Mn-decorated (21-31) twin boundary of hcp-Ru, Ru-site substitution, solute areal density 3.21 nm⁻²; DFT-r2SCAN; shortest Mn-Ru distance 2.37 Å; Bader charge of the Mn solute 0.67 e; expansion normal to the boundary, relative to the clean one -0.05 Å; magnetic moment of the Mn solute 3.09 μB